Calculated properties

| crystal | case | functional | remark | result |
|---|---|---|---|---|
| 4H-SiC(0001) surface with one OH bonded to each topmost Si atom | C atom (in C5H9N2, which has no bond to the surface; bonded to H, C and N; one of 2 alike) of reacted 1,3-dimethylimidazol-2-ylidene (turned into C5H9N2 (with H from the slab, with no bond to the surface)), coverage 1.02 per nm² | r2SCAN ΔSCF on r2SCAN+rVV10 geometries | an idealized termination; other products may be lower | BE(C 1s) relative to E_vac of the surface prior to adsorption (single-line experimental calibration) 292.45 eV; C 1s BE shift from the substrate signal 4.80 eV; C 1s CLS in the initial-state approximation, relative to the substrate peak 3.24 eV; ΔBE_final(C 1s) vs. substrate peak 1.56 eV |
| amorphous SiO2 with 4.1 OH per nm² | C atom (in C4H8O; bonded to H, O and C, and to O of the surface) of reacted butanal (inserted into a surface Si-O bond), coverage 0.69 per nm² | HSE06 ΔSCF on r2SCAN+rVV10 geometries | its lab check passed, but had no case like this; one small patch, and a learned potential made the glass; the surface is metastable, as it has a lower form; other products may be lower | BE(C 1s) relative to E_vac of the surface prior to adsorption (single-line experimental calibration) 294.14 eV |
| clean C54-TiSi2(001) slab | C atom (bonded to H and 2 C; one of 5 alike) of intact adsorbed aniline, coverage 0.64 per nm² | r2SCAN ΔSCF on r2SCAN+rVV10 geometries | its lab check passed, but had no case like this; the thin slab distorts; the surface is metastable, as it has a lower form; a bond of the surface opens | EB(C 1s) (EF = 0, calibrated to one experimental line) 284.77 eV |
| hydroxylated α-Al2O3(0001) slab carrying 15.3 bridging OH groups per square nanometer of surface | C atom (in a molecule with no bond to the surface; bonded to H and 2 C) of intact adsorbed acetylacetone (enol), coverage 0.73 per nm² | HSE06 ΔSCF on r2SCAN+rVV10 geometries | - | BE(C 1s) relative to E_vac of the surface prior to adsorption (single-line experimental calibration) 289.38 eV |